Calculated properties

1. molybdenum phosphide MoP (P-6m2), cleavage fracture on (10-10) planes, WC-type, cleaved between atomic layers 1.87 Å apart to give P- and Mo-terminated surfaces: r2SCAN+rVV10 on r2SCAN geometries (remark: not checked against measurements; r2SCAN probably overstates the clean faces' magnetism) Griffith work of fracture after relaxation in a 1×1 in-plane cell (both fracture surfaces together) 4.76 J m-2, rigid decohesion energy (sum over both surfaces, no relaxation) 5.74 J m-2, maximum traction under rigid separation (estimated at the r2SCAN peak-traction opening) 40.6 GPa
2. single Mo adatom on the W(110) surface alloy with 25 at.% Ge in the outermost layer: transition-state theory on r2SCAN+rVV10 (remark: not checked against measurements; the adatom is metastable, as it's lower once it enters or rearranges the surface; the added element's arrangement is assumed; the prefactor is assumed, and may be tenfold off) atomic exchange rate per path, adatom with surface atom, at 25 °C 5.1e+07 s⁻¹, atomic exchange rate per path, adatom with surface atom, at 100 °C 6.7e+08 s⁻¹, atomic exchange rate per path, adatom with surface atom, at 250 °C 1.4e+10 s⁻¹, atomic exchange rate per path, adatom with surface atom, at 400 °C 7.8e+10 s⁻¹
3. (110) surface of RuAl with 4.0 terrace F per nm², etch step *RuF3 + *F → RuF4(g) (the Ru is an adatom, and takes F from the terrace), 1.00 nm² slab cell: transition-state theory on RPBE//r2SCAN+rVV10 (remark: not checked against measurements; its electronic state is in doubt; r2SCAN+rVV10's magnetism here may be an artefact; the products lie above the transition state) log10 k for crossing the barrier at 25 °C (k in s⁻¹) -6.5, log10 k for crossing the barrier at 250 °C (k in s⁻¹) 1.7, log10 k for crossing the barrier at 600 °C (k in s⁻¹) 6.1
4. HCOOH* dissociation to HCOO* + H* on C6H6/Mo(110) with 1.7 C6H6 species/nm², slab cell with a surface area of 1.75 nm²: rev-vdW-DF2 (remark: this method missed its lab check on clean surfaces' barriers; any barrier to entering the layer is left out) ETS − E(gas-phase reactant) -1.17 eV
5. single O vacancy in the near-interface region of an amorphous SiO2/(-201)-oriented β-Ga2O3 structure, 5.7 Å from interface 1 in a-SiO2, coordinated by 2 Si: hybrid DFT (HSE06) (remark: one site in one model; not converged with the cell's size; this method missed its lab check) effective correlation energy U_eff at charge state +1 -1.92 eV
6. Ni(111) with 1.2 I/nm² on the terrace, etch step *NiI + *I → NiI2(g) (the Ni is an adatom, and takes I from the terrace), 0.83 nm² slab cell: transition-state theory on rev-vdW-DF2//r2SCAN+rVV10 (remark: not checked against measurements; the products lie above the transition state) log10 k for crossing the barrier at 25 °C (k in s⁻¹) 10.4, log10 k for crossing the barrier at 250 °C (k in s⁻¹) 11.3, log10 k for crossing the barrier at 600 °C (k in s⁻¹) 11.8
7. Ga_Hf near the a-HfO2/a-InGaZnO4 interface, 1.7 Å from interface 2 in a-HfO2, coordinated by 6 O: hybrid DFT (HSE06) (remark: one site in one model; a metastable level; this method missed its lab check) vertical charge transition level above the VBM of amorphous InGaZnO4 (charge 0 → -1) 3.15 eV, lattice relaxation energy following the vertical 0 → -1 transition 1.58 eV, vertical charge transition level above the VBM of amorphous InGaZnO4 (charge -1 → 0) 0.43 eV, lattice relaxation energy following the vertical -1 → 0 transition 1.14 eV, mass-weighted structural difference between the equilibrium geometries in charge states 0 and -1 5.0 amu^½ Å
8. CHOH(ads) → COH(ads) + H(ads) on HfN(100) with mixed Hf/N termination: optB88-vdW//rev-vdW-DF2 (remark: not checked against measurements) energy change of the surface reaction, each species adsorbed on its own 0.42 eV
9. diffusion of the interstitial N along the coincidence interface of C54 TiSi2(001) with Ti-terminated TiN(111), TiN strained -3.1% and -3.6% to fit a 7:19 ratio of surface cells at 4.2° rotation, in the setting with a shortest and c longest: DFT (r2SCAN) (remark: this method missed its lab check; an idealized interface; the host has moments that may be an artifact; not relaxed in its magnetic state; the interface was relaxed in a higher electronic state) activation energy for migration along [110] 1.92 eV, in-plane diffusion barrier ⊥ [110] 1.92 eV, minimum migration barrier over directions, relative to the bulk value 0.99 eV, migration barrier in the easiest direction minus the bulk's, plus the segregation energy -1.39 eV
10. a regular C-C bond with added H and OH near the interface of SiO2 on the polar faces of 4H-SiC (model 4), 1.1 Å into the 4H-SiC from interface 1, the Si face, (0001), of 4H-SiC against SiO2: hybrid DFT (HSE06) (remark: one site in one model; a lower structure may be missing; not checked against measurements) passivation reaction energy (negative if exothermic) exchanging atoms with H2 molecules and O2 molecules (Fermi level at mid-gap of 4H-SiC) -0.33 eV, passivation reaction energy (negative if exothermic) from H2O (Fermi level at mid-gap of 4H-SiC) 2.29 eV
11. intermetallic TiAl (P4/mmm), argon trapped by the titanium vacancy: r2SCAN+rVV10 on rescaled r2SCAN geometries (remark: not checked against measurements; run without spin, though r2SCAN would give the crystal moments) base-10 logarithm of the number of vacancies per host atom needed to bind half of the argon atoms at 100 °C -58.3, base-10 logarithm of the number of vacancies per host atom needed to bind half of the argon atoms at 400 °C -32.8, base-10 logarithm of the number of vacancies per host atom needed to bind half of the argon atoms at 800 °C -20.9
12. Mo2C (Pbcn), Ge migration by the interstitial mechanism, axes a < c < b: optB86b-vdW on r2SCAN geometries (remark: not checked against measurements) Em along [001] 1.04 eV, migration barrier in all three dimensions 2.07 eV, dissolution energy of Ge at the rate-limiting saddle point (reference: bulk germanium) 5.75 eV
13. Al(N(CH3)2)3* + Ti(CH3)Cl3* → Al(N(CH3)2)3Cl* + Ti(CH3)Cl2* on the Al-terminated Al3Ti(110) surface: optB88-vdW//rev-vdW-DF2 (remark: the same calculation in rev-vdW-DF2 missed its lab check) energy barrier measured from the isolated adsorbed reactants 1.24 eV
14. a shorted capacitor of polar (Pca21) Hf0.5Zr0.5O2 (001) between Mo(110) electrodes, 8 cation planes thick, ordered alloy, bcc Mo strained to fit the film, abrupt single-domain model, polarization counted from cubic fluorite, with Ru in place of the metal of the electrode's first plane at its top interface, polarized toward the top interface, at the interface that the polarization points toward: r2SCAN+rVV10 (remark: not checked against measurements; an electrode reconstructed) number of contacts per unit area between film Hf and electrode Ru atoms 13.9 per nm², shortest Hf(film)–Ru(electrode) distance 2.69 Å, avg. contact length, film Hf to electrode Ru 3.15 Å
15. gaseous SnMe(NMe2), name: (dimethylamido)(methyl)tin: G0W0@ωB97X-D3(BJ)//ωB97X-D3(BJ) (remark: not checked against measurements) ionisation energy of occupied level 8, counted from the highest, degenerate levels grouped 15.3 eV, ionisation energy of occupied level 9, counted from the highest, degenerate levels grouped 16.1 eV, ionisation energy of occupied level 10, counted from the highest, degenerate levels grouped 20.0 eV, ionisation energy of occupied level 11, counted from the highest, degenerate levels grouped 21.7 eV, ionisation energy of occupied level 12, counted from the highest, degenerate levels grouped 22.7 eV, ionisation energy of occupied level 13, counted from the highest, degenerate levels grouped 27.2 eV
16. tungsten carbide WC (P-6m2), freestanding 0.71 nm thick membrane with (0001) surface orientation, made, thickness 5 atomic layers, two W-terminated surfaces, plus an ordered top-side Cl adlayer, areal density 6.8 at./nm², T = 300 K, I ∥ [1-100]: PBEsol on rescaled r2SCAN geometries (remark: not checked against measurements; the adsorbed atoms are so close that they probably repel and overlap) width-normalized ballistic conductance at ΔEF = -0.2 eV 4.58 G₀/nm, width-normalized ballistic conductance at ΔEF = -0.1 eV 5.07 G₀/nm, width-normalized ballistic conductance at ΔEF = +0.1 eV 5.43 G₀/nm, width-normalized ballistic conductance at ΔEF = +0.2 eV 5.45 G₀/nm
17. Al,V:HfO2, orthorhombic Pbcn, 9.38% Al + 9.38% V on cation sites, fully relaxed Hf26Al3V3O64 supercell, one special quasi-random structure: HSE06 on r2SCAN+rVV10 geometries (remark: not checked against measurements) theoretical electronic band gap (counting any defect levels) 3.43 eV
18. Ti on Si's site near the interface of SiO2 on Si0.75Ge0.25(001) strained to Si, 1.3 Å into the amorphous SiO2 from interface 1, at a site bonded to 4 O, Fermi level at the VBM of Si0.75Ge0.25, against hcp Ti and Si: hybrid DFT (HSE06) (remark: one site in one model; a hybrid's energy for a metal is a doubtful reference; not checked against measurements) defect formation energy in charge state 0 -0.75 eV
19. polar o-HfO2 with 6.25% of the cations replaced by Er and 1.56% of the O sites left vacant as compensation, biaxially strained (-2%) (001) film, single Hf30Er2O63 SQS, coherent polarization reversal by exchange of the polar and nonpolar spacer layers: DFT (r2SCAN) (remark: the same calculation in r2SCAN+rVV10 missed its lab check; real films switch at far lower fields) intrinsic switching field from the maximum slope of the energy path, forward 15.1 MV/cm, Ec,int from the path's maximum slope, backward direction 11.9 MV/cm
20. amorphous phase of In-Ga-Zn-O with 2:1:2 cation stoichiometry, O atom (bonded to 1 In, 1 Ga and 2 Zn at 1.86 to 2.43 Å), non-defective cell, melt-quench realization 7: r2SCAN with semicore states (remark: such values missed their lab check; a learned potential made the glass; the sign means little, as η is near 1) ¹⁷O NMR quadrupolar coupling parameter C_Q -3.15 MHz
21. α-quartz SiO2(10-10) with 7.6 vicinal silanols per nm², etch step (*O)3SiF + HF(g) + NH3(g) → (*O)2SiF2 + *OH + NH3(g) (HF breaking the Si-O back bond, with NH3 as the proton's relay), 1.31 nm² cell: rev-vdW-DF2//r2SCAN+rVV10 (remark: not checked against measurements; the reference surface relaxed to a lower form) ΣE(isolated products) − ΣE(isolated reactants) 0.21 eV, reaction energy from separated reactants to separated products at the most favorable site found -0.30 eV, reaction energy from separated reactants to adsorbed products -0.16 eV
22. indium phosphide InP (F-43m), substitutional Fe on the In site at the In-core 90° Shockley partial, Burgers vector 1/6⟨112⟩, line along ⟨110⟩, glide plane (111), core structure: glide set, with the double-period reconstruction, one defect per 16.7 Å of line: DFT (r2SCAN) (remark: not checked against measurements) bulk defect level (0/-1) above Ev 0.71 eV
23. reaction SiCl* → Cl* + Si* on Ru/Si-terminated CsCl-type RuSi(110) precovered with 6.2 P per nm², slab cell with a surface area of 0.97 nm²: r2SCAN+rVV10//rev-vdW-DF2 (remark: the same calculation in rev-vdW-DF2 missed its lab check on clean surfaces' barriers; the barrier may be too high, as the path starts above the reactants' lowest state; the surface itself rearranges) forward barrier Ea,fwd, referenced to the adsorbed reactant 1.09 eV, coverage-induced shift of the transition-state energy from its clean-surface value, both relative to the gas phase 0.51 eV
24. ZnS(110) (B3 structure) with a partially dissociated H2S layer (1:1 with surface Zn, one-third present as SH + H), band of the antisymmetric S-H stretch of hydrogen-bonded SH2 bonded to Zn (one mode per cell) at the reacting site after the step S-H* + MoO2Cl2 → S-MoO2Cl* + HCl, 1.2 nm² per periodic cell: rev-vdW-DF2 (remark: the product may have lower forms) ⟨d⟩ of the stretching bonds 1.384 Å